crystal; space group; method; result
DyTmCu₂O₄ (dysprosium thulium copper oxide); P3̄m1; r2SCAN meta-GGA; "electron DOS effective mass 1.0 m₀; effective density of states at the conduction band edge at 300 K 2.5e+19 cm⁻³; CB1–CB2 separation 0.62 eV; hole effective mass m_h* 3.4 m₀; m*_DOS,h 14 m₀; 300 K effective density of valence-band states N_V 1.2e+21 cm⁻³"
BiNiSbO₆; P4₂nm; r²SCAN+U; "electron DOS effective mass 0.24 m₀; effective density of states at the conduction band edge at 300 K 2.9e+18 cm⁻³; spacing of the two lowest conduction bands in the spin channel of the CBM 1.67 eV; hole effective mass m_h* 8.9 m₀; m*_DOS,h 14 m₀; 300 K effective density of valence-band states N_V 1.3e+21 cm⁻³"